Simulation summary

one Mo atom on free-standing pristine graphene, at 2% biaxial tension (where it lands) was studied in r2SCAN+rVV10 (remark: the spin state depends on the k-mesh), where its local magnetic moment on the Mo atom from Hirshfeld partitioning equals 5.30 μB and its total magnetic moment equals 6 μB.
Within r2SCAN+rVV10, one Mo atom on a free-standing GaSe monolayer missing one Se atom from its upper face (saddle-point geometry for through-sheet diffusion) (remark: the spin state depends on the k-mesh; the top is a crossing of two electronic states) is found to have a local magnetic moment on the Mo atom from Hirshfeld partitioning of 3.87 μB and a total magnetic moment of 2 μB.
Within r2SCAN+rVV10, single molybdenum adatom on suspended monolayer SnS2 (1T polytype) without defects (at its final position after adsorption) (remark: the spin state depends on the k-mesh) is found to have a local magnetic moment on the Mo atom from Hirshfeld partitioning of 1.93 μB and a total magnetic moment of 4 μB.